1. monoclinic In₂Ca₂SrN₄ (C2/m, monoclinic): HSE06 calculated Eg^dir 1.22 eV, ρ 4.93 g cm⁻³
2. monoclinic SbAsS₃ (P2₁/c, monoclinic): HSE06 calculated Eg^dir 2.48 eV
3. triclinic HgC₄F₆ (P-1, triclinic): HSE06 calculated Eg^dir 5.24 eV
4. rhombohedral SiS₂ (R-3m, rhombohedral): HSE06 calculated Eg^dir 2.58 eV
5. monoclinic RuNa₅O₄ (C2/m, monoclinic): HSE06 calculated Eg^dir 3.32 eV
6. triclinic K₂SiC₂₃NPF₁₂ (P1, triclinic): HSE06 calculated Eg^dir 0.32 eV
7. tetragonal Be₄ZnTe₅ (P4₂/mmc, tetragonal): r2SCAN+rVV10 calculated Eg^dir 1.15 eV
8. monoclinic In₂CuGeO₆ (P2₁, monoclinic): r2SCAN calculated Eg^dir 1.31 eV